Simulation summary

With GGA-PBEsol, we obtain for a nanosheet of ZrS2 (biaxial strain ε_∥ = -1.5%) a conduction band minimum below the vacuum level of 5.41 eV.

With r2SCAN meta-GGA, we obtain for a nanosheet of GaAsP2 (remark: doubtful) a conduction band minimum below the vacuum level of 5.32 eV.